Calculated properties

DFT (r2SCAN) gives ordered Ta0.5Nb0.5As (Imm2, orthorhombic) (under biaxial strain of +2.4% in the (100) plane) a longest As bond length in the first coordination shell of 2.654 angstrom and an out-of-plane strain normal to (100) of -2.013 %.